Calculated properties

amorphous SiO2 surface bearing 4.1 OH groups per nm², reaction [C2H3O2]* + Mo(CO)6 → [C2H3O2]Mo(CO)5* + CO at a full inhibitor layer of acetic acid (bound by AcOH + OH* → C2H3O2* + H2O; 3.4 per nm²), 1.45 nm² supercell, gas pressure 10 Pa | transition-state theory on optB88-vdW//r²SCAN+rVV10 (remark: not checked against measurements; from a constrained structure, not a true saddle; one patch of a glass that a learned potential made; the slab has a lower form; with estimated vibrations) | base-10 logarithm of the per-site net rate in s⁻¹ at 150 °C, assuming no competing reactions: -7.5 | base-10 logarithm of the per-site net rate in s⁻¹ at 250 °C, assuming no competing reactions: -6.1 | base-10 logarithm of the per-site net rate in s⁻¹ at 350 °C, assuming no competing reactions: -5.1
clean (100) surface of TiN, reaction imidazole → C3H3N2* + H* (by C-H scission, with the H going to the surface's N), 1.16 nm² supercell, gas pressure 10 Pa | transition-state theory on r²SCAN+rVV10 (remark: this method missed its lab check on sticking probabilities; its electronic state is in doubt; the product can fall back, so it assumes a further step that takes 1 s; with estimated vibrations) | base-10 logarithm of the per-site net rate in s⁻¹ at 150 °C, assuming no competing reactions: -8.2 | base-10 logarithm of the per-site net rate in s⁻¹ at 250 °C, assuming no competing reactions: -9.0 | base-10 logarithm of the per-site net rate in s⁻¹ at 350 °C, assuming no competing reactions: -9.6 | base-10 logarithm of the per-site net rate in s⁻¹ at 450 °C, assuming no competing reactions: -10.0